{"formula": "isolated Ru adatom on Ni(111) under 1.5% biaxial tensile strain", "xc": "RPBE", "remark": "not checked against measurements", "adatom migration barrier for hopping in the most favorable direction [eV]": 0.087}
{"formula": "one sulfur atom introduced into the amorphous Ti42Si8N50 structure", "case": "mean over cells, without zero-point energy", "xc": "PBEsol on rescaled r2SCAN geometries", "remark": "not checked against measurements; the glass itself settled at a site, which makes this unsure; a most stable site has a host atom moved to another place, and a lower one may have been missed; a cell of the glass isn't fully settled; a site's energy may be too low, if the glass itself settled; a learned potential made the glass", "E_sol (most stable site, per atom, vs. triplet S2 gas) [eV]": -3.04}
{"formula": "one sulfur atom introduced into the amorphous MoN structure", "case": "mean over cells", "xc": "r2SCAN meta-GGA", "remark": "not checked against measurements; an unconverged hop may be higher; leaves out a cell with no converged saddle; a learned potential made the glass", "zero-point correction to the activation energy of permeation (from triplet S2 gas) [eV]": 0.03}
{"formula": "one adsorbed Zn atom on an Re(0001) substrate", "xc": "RPBE", "remark": "the same calculation in r2SCAN+rVV10 missed its lab check on metal adatoms", "E_ads (vs. isolated atom, negative = bound) [eV]": -1.180}
{"formula": "amorphous In-Ga oxide (In:Ga = 1:5)", "case": "O atom (bonded to 3 Ga; 3.77 Å from the defect) at an O vacancy holding one H (charge +1; as H on metal; the missing O was bonded to 3 Ga; nearest metals Ga at 1.9 Å, Ga at 2.2 Å, Ga at 2.5 Å, Ga at 3.4 Å and Ga at 3.4 Å)", "xc": "r2SCAN meta-GGA", "remark": "not checked against measurements; a learned potential made the glass; includes a lasting rearrangement of the glass; without the cell's charged background, about 0.2 eV higher per unit of positive charge; with the core hole its sign may differ", "initial-state oxygen 1s core-electron binding energy minus its mean value in the film without defects [eV]": -0.25, "initial-state ΔBE(O 1s) vs. the same atom without the defect [eV]": -0.04}
{"formula": "AlN", "case": "substitutional Ti on the Al site next to H at an interstitial site, charge -1, spin 1/2, about Cs symmetry, nucleus: N with 3 Al at 1.85 to 1.87 Å and 1 Ti at 2.09 Å, 2.09 Å from the atom with the most spin", "xc": "DD-PBE0 on HSE06 geometries", "¹⁴N isotropic hyperfine coupling constant [MHz]": -2.62, "¹⁴N anisotropic hyperfine constant b (A∥ = a + 2b) [MHz]": 1.02, "¹⁴N nuclear quadrupole coupling constant [MHz]": 0.62, "Voronoi spin population of the atom [electrons]": 0.020}
{"formula": "amorphous indium gallium zinc oxide with an atomic ratio of In:Ga:Zn = 5:1:6", "case": "O atom (bonded to 4 In; 3.43 Å from the defect) at interstitial H (charge -1; as a hydroxyl; nearest metals In at 2.7 Å, Zn at 2.7 Å, Ga at 2.8 Å, Zn at 2.8 Å and Zn at 3.3 Å)", "xc": "r2SCAN meta-GGA", "remark": "such values missed their lab check; a learned potential made the glass; it may ionize in a larger cell; metals trap two of the electrons, and in HSE06 such forms are almost never as stable as charge +1; the sign means little, as η is near 1", "¹⁷O C_Q [MHz]": 2.27, "asymmetry η_Q of the quadrupole coupling tensor": 0.95}
{"formula": "cubic Y2O3", "case": "substitutional N on the O site next to the O vacancy, charge +2, spin 1/2, about C1 symmetry, nucleus: O with 4 Y at 2.24 to 2.34 Å, 2.89 Å from the atom with the most spin", "xc": "HSE06 hybrid DFT", "atomic p spin population ρ_p (PAW sphere) [electrons]": 0.027}
{"formula": "reaction Ru(Me-amd)2(CO)2* → Ru(Me-amd)(CO)2* + Me-amd* on Al-terminated RuAl(100) precovered with 1.9 CH3CH(CH2)CH3 per nm²", "case": "1.61 nm² cell, Me-amd: N,N'-dimethylacetamidinate", "xc": "RPBE//rev-vdW-DF2", "remark": "the barrier may be far too high, as the path may not begin at the reactant's lowest pose; the clean surface was searched harder than the layer; DFT didn't follow the whole path; the clean surface's value is doubtful; it binds differently on the clean surface", "TS energy shift, covered minus clean surface, gas-referenced [eV]": 0.43}
{"formula": "diamond cubic Si", "sg": "Fd-3m", "case": "Bi on Si's site next to Zn on Si's site, charge 0, spin 1/2, about Cs symmetry, nucleus: Si with 1 Zn at 2.33 Å and 3 Si at 2.33 to 2.35 Å, 4.03 Å from the atom with the most spin, mean of 2 alike", "xc": "HSE06 hybrid DFT", "remark": "probably depends on the cell's size", "Voronoi spin population of the atom [electrons]": 0.041, "integrated s spin density inside the atomic PAW sphere [electrons]": 0.002, "atomic p spin population ρ_p (PAW sphere) [electrons]": 0.017, "d-orbital spin population in the atom's PAW sphere [electrons]": 0.002}
{"formula": "S-doped wurtzite Zn0.67Mg0.33O (8.33% anion substitution)", "case": "stress-free, one quasi-random Zn32Mg16O44S4 cell, uniform polarization reversal through the layered hexagonal structure", "xc": "r2SCAN+rVV10", "mean anion shift relative to the cation sublattice [Å]": 1.229, "average effective charge carried by an anion during switching [e]": -1.99}
{"formula": "orthorhombic Sb2Se3", "sg": "Pnma", "case": "Hf on Sb's site, on the 4c site with 5 Se neighbours at a mean 2.84 Å, with the pure elements as reservoirs", "xc": "rev-vdW-DF2 with HSE06 band edges", "remark": "not checked against measurements", "ΔH_f (E_F = E_VBM + E_g/2) [eV]": -2.46, "ground-state defect charge for E_F − E_V = E_g/2 [e]": 1}